Computed values

crystal  space group  system  functional  calculated occupied-unoccupied gap [eV]
Ta2Nb6AsP7  Pm  neutral P vacancy (site 2 of 7), 32-atom cell  OFR2  0.000
SrTa₄O₁₁  P6₃22  Mo on the Ta site (Mo_{Ta}) (site 2 of 2), 1 in 8  r2SCAN+D3(BJ)-ATM  1.087
Fr2Ga3  Fmmm  Zn substituting for Ga (5-fold site), 1 in 18  HSE06  0.000
Sn₃GeSi₆  Cm  -  PBEsol  0.103